Computed values

Sb on Si's site next to interstitial C in diamond cubic Si [Fd-3m] (charge +1, atom: C with 3 Si at 1.73 to 1.81 Å, part of the defect) was studied in PBEsol ΔSCF on r2SCAN geometries (remark: such values missed their lab check; one k-point can split like atoms by about 0.3 eV), where its ΔEB(C 1s) relative to C_Si (q = 0) equals -2.01 eV.